Computed values

PBEsol on r2SCAN+rVV10 geometries gives a polar o-phase (Pca21) Hf0.5Zr0.5O2 (111) film with 6 layers of metal ions and vacuum on both sides (c as polar axis, alternating Hf and Zr planes, 1×2 cell, positive face terminated by 2 OH⁻ and negative face by 2 H⁺, 2 Y for Hf with 1 O vacancy per cell of 91 Å², dopants in the outermost cation layer on the negative side) (remark: the same calculation in r2SCAN+rVV10 missed its lab check; includes a lasting rearrangement of the host) an energy of segregation from the film centre (negative if exothermic) of -1.234 eV per Y.

one-shot HSE06 on r2SCAN+rVV10 orbitals and geometries predicts that an unsupported (001) nanosheet comprising 6 cationic layers of antipolar Pbca-ZrO2 (Y in the cation layer nearest the surface, 2 Y-for-Zr substitution and 1 missing O per 53 Å² cell, nothing adsorbed, axes of the 10.1 × 5.3 × 5.1 Å cell) (remark: the same calculation in r2SCAN+rVV10 missed its lab check; includes a lasting rearrangement of the host; the doped film is only metastable with the dopants in the middle; includes a rearrangement of a face with the dopants in the middle) has an energy of segregation from the film centre (negative if exothermic) of -0.438 eV per Y.

LDA on r2SCAN+rVV10 geometries predicts that a (10-10)-cut slab of B4 (wurtzite, P63mc) AlN with 6 cationic layers and vacuum on both sides (3x2 cell, bare film, Y-doped at 1 Al sites, cell area 92 Å², dopants at the surface cation sites) (remark: the same calculation in r2SCAN+rVV10 missed its lab check) has an energy of segregation from the film centre (negative if exothermic) of -2.059 eV per Y.